Calculated properties

- MgCu4Zn2Ga (P4/mmm): DFT-LDA (remark: doubtful: it includes the strain energy of another functional's geometry) enthalpy of formation -0.1 eV/atom
- CaO (F4̄3m): HSE06 hybrid DFT (remark: doubtful: it includes the strain energy of another functional's geometry) enthalpy of formation -2.8 eV/atom; vs experiment: CaO (rock salt, Fm-3m): formation enthalpy = -151.7 kcal/mol, or -3.289 eV/atom
- AlInSb₂ (Pmmn): DFT (PBEsol) enthalpy of formation 0.0 eV/atom
- Ga₂CdSe₂Te₂ (C2): optB88-vdW enthalpy of formation -0.5 eV/atom
- Ce2O2Se (P-3m1): r2SCAN meta-GGA (remark: doubtful: the cell isn't fully relaxed) enthalpy of formation -3.4 eV/atom
- BiSrLi (P6₃/mmc): SevenNet-l3i5+D3(BJ) (machine-learned potential) enthalpy of formation -0.8 eV/atom
- B₂ClBr₅ (Pm): AM05 (remark: doubtful: it includes the strain energy of another functional's geometry) enthalpy of formation -0.6 eV/atom
- CaBePH (P3m1): DFT-LDA enthalpy of formation -0.9 eV/atom
- Al6AsN5 (P31m): PET-OMat-S+D3(BJ) (machine-learned potential) enthalpy of formation -1.2 eV/atom
- D019 Al₃Ti: PET-OMAD-S (machine-learned potential) enthalpy of formation -0.3 eV/atom; vs experiment: Al3Ti (γ, I4/mmm): formation enthalpy = -142.3 kJ/mol
- ZnCdLi₂P₂ (R3m): PET-MAD-S 1.6 (machine-learned potential) enthalpy of formation -0.6 eV/atom
- Mg₂SiGeSe₆ (R3): SevenNet-0 (machine-learned potential) enthalpy of formation -0.5 eV/atom